Computed values

crystal  space group  case  method  remark  result
Y8Si5As  I-4, no. 82  -  OFR2  -  density of states within about 0.4 eV of the Fermi energy 0.607 states/eV per atom
Ti2TaNbC4  I4/mmm, no. 139  -  optB88-vdW  -  density of states within about 0.4 eV of the Fermi energy 0.309 states/eV per atom
AgCu4In  F-43m, no. 216  neutral antisite Cu on the Ag sublattice (Cu_{Ag}), 24-atom cell  hybrid DFT (HSE06)  -  density of states within about 0.4 eV of the Fermi energy 0.283 states/eV per atom
Mn3CuFe2Ge6  C2/m  -  DFT (PBEsol)  -  density of states within about 0.4 eV of the Fermi energy 0.545 states/eV per atom; spin polarization around the Fermi energy -17.64 %; max. atomic spin moment ms 1.867 Bohr magnetons; ΔH_mix relative to Mn2FeGe3 (Cmmm) and Cu2FeGe3 (Cmmm) -0.421 meV per atom
Ba2InGa7  P-4m2, no. 115  neutral antisite Ba on the Ga sublattice (Ba_{Ga}) (site 2 of 5), 30-atom cell  AM05  -  density of states within about 0.4 eV of the Fermi energy 0.312 states/eV per atom
In2GeO  Fdd2, no. 43  -  DFT (r2SCAN)  doubtful: the average over energy may be far from the value at the Fermi level itself, and can even change the other way  density of states within about 0.4 eV of the Fermi energy 0.124 states/eV per atom
TiTaAl4  I-4m2, no. 119  neutral Ta vacancy (V_{Ta}), 24-atom cell  DFT (r2SCAN)  -  density of states within about 0.4 eV of the Fermi energy 0.402 states/eV per atom
L12 PdCu3  -  substitutional In on the Pd site (In_{Pd}), 1 in 8  hybrid DFT (HSE06)  doubtful  density of states within about 0.4 eV of the Fermi energy 0.184 states/eV per atom